Relaxed structures from a DFT study of Mn at the coincidence interface of Ir(111) with Si-terminated 3C-SiC(111)

They can include metastable forms and reference structures, such as a clean host or a free molecule. Learned potentials proposed many of the starting structures, and made any amorphous part.

A slab (C36Ir72MnSi36, net moment 7.8 μB), relaxed in r2SCAN with the first 30 atoms held:
145
Lattice="8.1561 4.7089 0 -8.1561 4.7089 0 0 0 34.1" pbc="T T F"
Si -2.704 1.57 14.015
Si -0.006 3.127 14.015
Si -2.704 4.686 14.015
Si 2.734 4.686 14.015
Si -5.423 6.279 14.015
Si 0.014 6.279 14.015
Si -2.725 7.836 14.015
Si 2.713 7.836 14.015
Si 0.015 9.395 14.015
C -1.805 3.128 14.529
C 3.633 3.128 14.529
C 0.914 7.837 14.529
C 0.914 1.558 14.646
C -4.523 4.697 14.616
C 0.914 4.697 14.616
C 6.351 4.697 14.616
C -1.805 6.267 14.646
C 3.633 6.267 14.646
Ir -0.451 0.755 16.574
Ir -4.536 3.142 16.574
Ir -1.805 3.128 16.617
Ir 0.901 3.142 16.574
Ir 3.633 3.128 16.617
Ir -5.864 5.487 16.574
Ir -3.17 5.464 16.574
Ir -0.426 5.486 16.574
Ir 2.267 5.464 16.574
Ir 5.011 5.486 16.574
Ir 0.914 7.837 16.617
Ir -1.818 7.851 16.574
Mn -4.541 4.698 4.7
Si 0.002 3.121 6.529
Si -5.414 3.162 6.467
Si -8.132 4.698 6.483
Si -2.753 4.698 6.454
Si 2.736 4.698 6.521
Si -5.415 6.232 6.467
Si 0.001 6.274 6.529
Si 5.442 6.27 6.491
Si -2.713 7.833 6.491
C 0.92 1.561 7.079
C -1.812 3.135 7.071
C 3.629 3.12 7.07
C 0.914 4.698 7.074
C 6.357 4.698 7.065
C -1.812 6.261 7.075
C 3.629 6.275 7.074
C 0.92 7.834 7.075
C -4.525 4.698 7.203
Si 0.917 1.556 8.99
Si -1.811 3.13 8.983
Si 3.633 3.123 8.983
Si -4.524 4.698 9.034
Si 0.914 4.698 8.995
Si 6.353 4.698 8.981
Si -1.811 6.265 8.988
Si 3.633 6.272 8.988
Si 0.917 7.839 8.986
C -0.901 1.561 9.591
C -3.612 3.122 9.616
C 1.824 3.128 9.595
C -6.345 4.695 9.616
C -0.9 4.695 9.593
C 4.538 4.695 9.588
C -3.616 6.276 9.615
C 1.819 6.269 9.595
C -0.896 7.836 9.591
Si -0.901 1.559 11.495
Si -3.613 3.123 11.506
Si 1.823 3.128 11.498
Si -6.343 4.696 11.506
Si -0.9 4.696 11.497
Si 4.54 4.696 11.494
Si -3.616 6.274 11.505
Si 1.82 6.269 11.498
Si -0.898 7.838 11.495
C 0.018 3.126 12.103
C -2.715 4.707 12.108
C 2.723 4.707 12.104
C -5.436 6.259 12.108
C 0.001 6.259 12.103
C 5.44 6.256 12.108
C -2.699 7.838 12.108
C 2.736 7.835 12.108
C 0 9.416 12.109
Ir -4.527 4.696 18.726
Ir 0.911 4.696 18.727
Ir 6.348 4.696 18.727
Ir -3.174 2.333 18.791
Ir -0.434 2.338 18.792
Ir 2.263 2.333 18.791
Ir -7.248 4.71 18.791
Ir -1.811 4.71 18.791
Ir 3.626 4.71 18.791
Ir -3.153 7.047 18.792
Ir -0.455 7.042 18.791
Ir 2.285 7.047 18.792
Ir -1.805 1.557 20.984
Ir 0.914 1.557 21.019
Ir -5.88 3.913 20.983
Ir -3.165 3.913 20.984
Ir -0.443 3.913 20.983
Ir 2.273 3.913 20.985
Ir 4.994 3.913 20.983
Ir -4.523 6.266 20.984
Ir -1.805 6.266 21.019
Ir 0.914 6.266 20.984
Ir 3.633 6.266 21.019
Ir -0.446 8.622 20.985
Ir -0.447 0.774 23.223
Ir -4.521 3.127 23.223
Ir -1.804 3.127 23.226
Ir 0.916 3.127 23.223
Ir 3.633 3.127 23.226
Ir -5.883 5.48 23.223
Ir -3.166 5.483 23.223
Ir -0.445 5.48 23.223
Ir 2.272 5.483 23.223
Ir 4.992 5.48 23.223
Ir -1.802 7.836 23.223
Ir 0.914 7.836 23.226
Ir -3.163 2.342 25.433
Ir -0.445 2.343 25.433
Ir 2.275 2.342 25.433
Ir -7.242 4.697 25.433
Ir -4.523 4.697 25.428
Ir -1.804 4.697 25.433
Ir 0.915 4.697 25.428
Ir 3.633 4.697 25.433
Ir 6.352 4.697 25.427
Ir -3.163 7.052 25.433
Ir -0.444 7.051 25.433
Ir 2.274 7.052 25.433
Ir -1.804 1.557 27.603
Ir 0.915 1.558 27.603
Ir -5.88 3.912 27.602
Ir -3.163 3.913 27.602
Ir -0.443 3.912 27.602
Ir 2.274 3.913 27.602
Ir 4.995 3.912 27.602
Ir -4.523 6.266 27.602
Ir -1.803 6.267 27.603
Ir 0.914 6.266 27.603
Ir 3.634 6.267 27.603
Ir -0.444 8.622 27.602
